Simulation summary

Calculations on Cl trapped at a vacancy of Si in TiSi2 in Cmcm (the lowest of the inequivalent Si sites) with r²SCAN (remark: not checked against measurements; includes the vacancy's move to another kind of site) yield a log₁₀ cv for 50% Cl trapping at 100 °C (cv in vacancies per host atom) of -60.9, a log₁₀ cv for 50% Cl trapping at 400 °C (cv in vacancies per host atom) of -34.3 and a log₁₀ cv for 50% Cl trapping at 800 °C (cv in vacancies per host atom) of -21.9.
Calculations on Cl trapped at a vacancy of Ti in RuTi in Pm-3m with RPBE on rescaled r2SCAN geometries (remark: not checked against measurements) yield a log₁₀ cv for 50% Cl trapping at 100 °C (cv in vacancies per host atom) of -52.6, a log₁₀ cv for 50% Cl trapping at 400 °C (cv in vacancies per host atom) of -29.9 and a log₁₀ cv for 50% Cl trapping at 800 °C (cv in vacancies per host atom) of -19.3.